DFT results

the gas-phase dissociative ionization e⁻ + SnCl(OMe) → Sn(OMe) + Cl⁺ + 2 e⁻ was studied in PBE0-D3(BJ)//ωB97X-D3(BJ) (remark: not checked against measurements), where its thermochemical threshold at 0 K equals 17.14 eV. An O atom (bonded to 1 In and 2 Ga; 3.15 Å from the defect) at an O vacancy holding two H (charge +2; as one H on metal and a hydroxyl; the missing O was bonded to 1 In, 1 Ga and 1 Zn; nearest metals Ga at 1.8 Å, In at 2.1 Å, Zn at 2.6 Å, Ga at 3.1 Å and Zn at 3.8 Å) in low-density amorphous InGaZnO4 (4.75 g/cm³) was studied in LAK on r2SCAN geometries (remark: such values missed their lab check; a learned potential made the glass), where its oxygen-17 quadrupolar coupling C_Q equals 3.32 MHz. CH3NH* on Mo(111) was studied in rev-vdW-DF2, where its d_min(N–Mo), adsorbate N to surface Mo equals 2.17 Å, its d(C–H) in the adsorbate equals 1.10 Å, its d(C–N) in the adsorbate equals 1.47 Å and its d(N–H) in the adsorbate equals 1.03 Å. gaseous TaCl(OH) (name: chloro(hydroxo)tantalum) was studied in B2GP-PLYP-D3(BJ)//ωB97X-D3(BJ) (remark: the doublet is spin-contaminated, so the true gap may differ much; a ground state's spin is unsure), where its electronic energy of the doublet relative to the quartet equals 0.04 eV. the aqueous conversion of [Ni(HO2)(OH)(H2O)4] (octahedral, triplet, ligand bound by 1 O, protonated at O) to [Ni(HO2)(OH)(H2O)3] (square pyramidal, triplet, ligand bound by 1 O, protonated at O) (balanced by liquid water; ligand, in any protonation state: peroxide) was studied in PBE0-D3(BJ)/SMD//B3LYP-D4 with no outer waters (remark: not checked against measurements), where its ΔG° at 25 °C equals 11.9 kJ mol⁻¹. F on P's site in zinc-blende BP (F-43m) (neutral, F relaxed off the site, 1e20 defects/cm³) was studied in HSE06 (partly with r2SCAN force constants) + T-matrix and Boltzmann transport (remark: the same calculation in r2SCAN missed its lab check; from a small supercell, whose images affect the defect strongly), where its mode-averaged phonon-defect scattering rate at 1.5 THz with only the interatomic force constants (IFCs) perturbed equals 0.31 ns⁻¹, its mode-averaged phonon-defect scattering rate at 2 THz with only the interatomic force constants (IFCs) perturbed equals 1.3 ns⁻¹, its mode-averaged phonon-defect scattering rate at 3 THz with only the interatomic force constants (IFCs) perturbed equals 120 ns⁻¹, its mode-averaged phonon-defect scattering rate at 4 THz with only the interatomic force constants (IFCs) perturbed equals 43 ns⁻¹, its mode-averaged phonon-defect scattering rate at 6 THz with only the interatomic force constants (IFCs) perturbed equals 140 ns⁻¹ and its mode-averaged phonon-defect scattering rate at 8 THz with only the interatomic force constants (IFCs) perturbed equals 130 ns⁻¹. Within LAK on r2SCAN geometries, an O atom (bonded to 3 Zn at 1.84 to 1.91 Å) in amorphous Ga-Zn mixed oxide with a molar Ga-to-Zn ratio of 1:1 (undefected host, quenched structure no. 2) (remark: such values missed their lab check; a learned potential made the glass) is found to have an oxygen-17 quadrupolar coupling C_Q of 4.67 MHz. Within ωB97M-V//PBE0-D3(BJ), the gas-phase reaction PMe2(CF3) → PMe2 + CF3 is found to have a reaction enthalpy for bond cleavage at 298 K of 327.9 kJ mol⁻¹, a Gibbs free energy of reaction at 298 K and 1 bar of 273 kJ mol⁻¹, a Gibbs free energy of reaction at 500 K and 1 bar of 235 kJ mol⁻¹ and a Gibbs free energy of reaction at 700 K and 1 bar of 199 kJ mol⁻¹. Interstitial H (charge +1) in amorphous In-Zn mixed oxide with a molar In-to-Zn ratio of 1:3 was studied in DFT-r2SCAN (remark: not checked against measurements; a learned potential made the glass; without the cell's charged background, about 0.2 eV higher per unit of positive charge; with the core hole its sign may differ; some sites include a lasting rearrangement of the glass), where its mean of 15 per-site averages of the initial-state O 1s XPS binding energy shift for non-hydroxyl oxygen within 4 Å of the defect, with respect to the same atoms in its absence equals 0.07 eV, its initial-state O 1s BE shift (avg. over non-OH O within 4 Å of the defect vs. same atoms without it, min. of 15 sites) equals -0.11 eV and its maximum over 15 defect sites of the mean initial-state O 1s core-level binding-energy shift of non-hydroxyl O atoms within 4 Å of the defect, relative to the same atoms without the defect equals 0.19 eV. the gas-phase reaction [Mo(OEt)5]2 → 2 Mo(OEt)5 was studied in r2SCAN-D4//PBE0-D3(BJ) (remark: not checked against measurements; a ground state's spin is unsure), where its dissociation enthalpy ΔH at 298 K equals 130.5 kJ mol⁻¹. Within DFT-HSE06, a missing O atom near the interface of noncrystalline Al2O3 with the β-Ga2O3(-201) surface (1.0 Å into the amorphous Al2O3 from interface 2, at a site bonded to 3 Al, Fermi level at the VBM of β-Ga2O3, against O2 molecules) (remark: one site in one model; a lower structure may be missing; not checked against measurements) is found to have a formation energy, charge state +2 of -2.59 eV. Within RPBE on rescaled rev-vdW-DF2 geometries, F substituting for one Ir atom in the first layer of the Ir(111) surface (F moves off-site on relaxation) (remark: the same calculation in rev-vdW-DF2 missed its lab check on pure metals) is found to have a formation energy of substitutional F on the Ir site relative to HF(g) − 1/2 H2(g) and Ir(s) of 1.80 eV and a solute segregation energy (zero at the corresponding site 4.4 Å deep, negative where this site is more stable) of -3.03 eV. Within HSE06-D3(BJ)//r2SCAN+rVV10, the etch step *HfF + HF(g) → *HfF-F + H (on 1 O) (HF splitting its H-F bond; once the site has reacted with 1 HF) on bare amorphous HfO2 (1.19 nm² cell) (remark: not checked against measurements; one patch of a glass that a learned potential made) is found to have an initial-state adsorption energy E_ads (negative values indicate binding) of -0.52 eV and a product energy with respect to the separated reactants of -0.37 eV. Within r2SCAN+rVV10 on rescaled rev-vdW-DF2 geometries, one In atom filling a single Mo vacancy 1.5 Å beneath the Si-terminated (110) facet of Mo3Si (In moves off-site on relaxation) (remark: the same calculation in rev-vdW-DF2 missed its lab check on pure metals) is found to have a substitution energy of In for Mo (In referenced to gas-phase InH3 minus 3/2 H2, Mo to solid Mo) of -0.68 eV and a solute segregation energy (zero at the corresponding site 4.1 Å deep, negative where this site is more stable) of -1.50 eV. Pd on Al's site in α-Al2O3 (R-3c) (charge +1, atom: O with 3 Al at 1.86 to 1.98 Å and 1 Pd at 1.98 Å, 2.0 Å from the defect) was studied in PBEsol ΔSCF on r2SCAN geometries (remark: such values missed their lab check), where its O 1s XPS chemical shift relative to the defect-free host equals 0.48 eV. gaseous SiOFBr (name: bromofluorooxosilicon) was studied in B2GP-PLYP-D3(BJ)//ωB97X-D3(BJ) (remark: not checked against measurements), where its vertical electron affinity EA_v equals 0.48 eV, its adiabatic electron affinity equals 1.76 eV and its VDE (anion) equals 2.99 eV. Within optB88-vdW//rev-vdW-DF2, chain-C6 adsorbed on Si-terminated TaSi2(10-12) (chain-C6: a chain of bare carbon atoms) (remark: the same calculation in rev-vdW-DF2 missed its lab check) is found to have an E_form using CH4 gas and H2 gas as references of 8.77 eV. the gas-phase reaction TaCl4(OH) → TaCl4 + OH was studied in CCSD(T)//PBE0-D3(BJ) (remark: not checked against measurements), where its reaction enthalpy for bond cleavage at 298 K equals 423.2 kJ mol⁻¹. Within ωB97X-D3(BJ), gaseous PH2(SiMe3)⁺ (doublet, cation of: (trimethylsilyl)phosphine) is found to have a Hirshfeld charge on P of 0.35 e, a Hirshfeld charge on each terminal H atom bonded to the central P of 0.07 e, a Hirshfeld charge on the trimethylsilyl ligand of 0.51 e, a Hirshfeld spin on P of 0.84, a Hirshfeld spin population per terminal H on the central P of 0.03 and a Hirshfeld spin population on the trimethylsilyl ligand of 0.10. The band of the O-H stretch of OH bonded to two Ta (the lower in wavenumber of 2 such; one mode per cell) on Ta2O5 (amorphous, surface OH: 4.7 nm⁻²) (slab model with a cell area of 1.3 nm²) was studied in DFT-PBEsol (remark: not checked against measurements; one small patch, and a learned potential made the glass), where its infrared intensity I_⊥ (per cell, field perpendicular to the surface plane) equals 0.9 km/mol. the Si-O bond-breaking step in wet etching of low-k SiCOH (modeled by the Si(CH3)(OH)2-OSiH3 cluster) by aqueous H2PO4⁻ (3 additional explicit water molecules, 1 M etchant, associative mechanism) was studied in ωB97M-V/C-PCM//B3LYP-D4 (remark: this method missed its lab check), where its free energy of activation ΔG_act (25 °C, max. rise from reactants or any prior minimum) equals 66.1 kJ mol⁻¹ and its log10 of the reaction rate per bond in 1/s from the Eyring equation at 25 °C with 1 M etchant equals 1.2. Within DFT-PBEsol, the Ir/TiC/Ir via interface, fcc Ir(111) on both sides, with 4 atomic planes of rock-salt TiC(001) (stack listed bottom to top, 16:11:16 surface unit cells, maximum strain 1.3%, twist between close-packed rows of successive crystals 4° then 4°, leads twinned) (remark: the same calculation in r2SCAN missed its lab check; an idealized interface; a lower structure may exist) is found to have an adhesion energy between the TiC and the upper Ir of 3.23 J/m². ZrSi2-type HfGe2 (r2SCAN-relaxed structure, c < a < b) was studied in DFT-PBEsol, where its product of bulk resistivity and electron mean free path for current along a, with constant mean free path equals 18.1 ×10⁻¹⁶ Ω m², its resistivity–mean free path product for transport along b, constant-λ approximation equals 43.5 ×10⁻¹⁶ Ω m², its resistivity–mean free path product for transport along c, constant-λ approximation equals 16.6 ×10⁻¹⁶ Ω m² and its resistivity × mean free path (constant MFP, based on direction-averaged conductivity) equals 21.6 ×10⁻¹⁶ Ω m². the gas-phase dissociative ionization e⁻ + SnMeF → SnMe⁺ + F + 2 e⁻ was studied in ωB97M-V//ωB97X-D3(BJ) (remark: not checked against measurements), where its thermochemical threshold at 0 K equals 11.81 eV.